NaO (space group Cmce), (110) surface, 4.3 Å film by MACE-MPA-0 (machine-learned potential) => surface energy γ 0.46 J/m^2
CaIn₂Bi₂ (space group No. 194), (0001) surface plane, 9.2 Å thick layer by HSE06 hybrid DFT (remark: doubtful: it includes the strain energy of another functional's geometry) => surface energy γ 0.63 J/m^2
SrMg2Y (space group P4/mmm), (110) surface, 5.6 Å film by r2SCAN+SOC => density of electronic states g(E) within roughly 0.2 eV on either side of the Fermi level 0.927 states/eV per atom
Zr2TiO4 (space group Fmmm) by v2-sregTM (remark: doubtful) => k at 589 nm 3.813
HfTi₂SiO₈ (space group No. 35), (100) surface plane, 9.6 Å thick layer by DFT (PBEsol) => conduction band minimum below the vacuum level 6.07 eV
MgCd₄SeTe₄ (space group No. 8) by r2SCAN meta-GGA => length of lattice vector a 15.13 Å, length of lattice vector b 4.571 Å, c 11.17 Å
Sc₂ZrTi₃Nb₂C₈ (space group No. 12) by r2SCAN meta-GGA => crystallographic density Dx 5.565 g cm⁻³, ⟨dNN⟩ 2.222 Å, length of lattice vector a 8.983 Å, length of lattice vector b 8.962 Å, c 6.350 Å, conventional-cell β 134.9 degrees
AlB2-type HfB2 (space group P6/mmm), (11-20) surface, 7.8 Å film by DFT (PBEsol) => surface energy γ 3.99 J/m^2
CoS2O6F2 (space group P-3), neutral S interstitial, 33-atom cell by HSE06 hybrid DFT => theoretical largest gap near EF 4.485 eV, theoretical HOMO-LUMO energy gap ΔEHL 4.485 eV, total magnetization of the cell 9 Bohr magnetons, maximum site-projected spin moment 2.715 Bohr magnetons
Na₂ThAs₂ (space group No. 164), (10-11) surface plane, 13.7 Å thick layer by r2SCAN meta-GGA => surface energy γ 1.44 J/m^2
Fe₄Cu₂Al₃Ga₃ (space group No. 139) by BEEF-vdW (remark: doubtful: it includes the strain energy of another functional's geometry) => excess enthalpy over a mechanical mixture of P4/mmm Fe₂CuAl₃ and P4/mmm Fe₂CuGa₃ 2.233 meV per atom
Zr₂Pd₃NiAl₂ (space group No. 156) by SOGGA (remark: doubtful: it includes the strain energy of another functional's geometry) => formation energy per atom -0.76 eV atom⁻¹
SrBiCuS2Te (space group Cmcm) by r2SCAN-L (remark: doubtful: it includes the strain energy of another functional's geometry) => formation energy per atom -0.89 eV atom⁻¹
indium mononitride (space group No. 216), substitutional Ag impurity at the In site, 1/16 substitution by r2SCAN meta-GGA => length of lattice vector a 5.002 Å, mean distance between the dopant and its 4 nearest neighbours 2.235 Å, volumetric strain based on volume per atom 0.185 %
TiPdAu₂ (space group No. 59), (100) surface plane, 9.4 Å thick layer by TM => work function 4.87 eV
La4CuO7 (space group C2/m), Hf substituting for La (8-fold site), 1 in 12 by HSE12s => density of electronic states g(E) within roughly 0.4 eV on either side of the Fermi level 0.007 states/eV per atom
FeSeS (space group P213), (001) surface, 13.8 Å film by HSE12 => theoretical direct band gap 3.074 eV
Zr₅Ti₂N₇ (space group No. 166) by SevenNet-0 (machine-learned potential) => modulus of rigidity (Hill average) 105.3 GPa, E_Hill 278.4 GPa, C11 397.4 GPa, C12 183.8 GPa, C13 210.0 GPa, C33 342.0 GPa
HfVAu₄ (space group No. 123), (101) surface plane, 9.6 Å thick layer by HSE06 hybrid DFT => theoretical band-gap energy 0.00 eV
CrPd₂Au (space group No. 123), substitutional W impurity at the Cr site, 1/8 substitution by r2SCAN meta-GGA => substitution energy 0.65 eV
half-Heusler MgPdSb, (110) surface plane, 6.6 Å thick layer by HISS => work function 4.44 eV
Mg2Pd5Al (space group Pbam) by optB88-vdW => density of electronic states g(E) within roughly 0.4 eV on either side of the Fermi level 0.229 states/eV per atom
Sc₆Au₅Ag, thin (010)-oriented layer, ~7 Å thick ({110} of the parent cubic lattice) by HSE06 hybrid DFT => work function 3.61 eV
Ge₃C₅ (space group No. 8) by TPSS (remark: doubtful: the cell and its end members may not have kept one structure) => ΔE_mix vs. P63/mmc Ge and P63/mmc C 687.4 meV per atom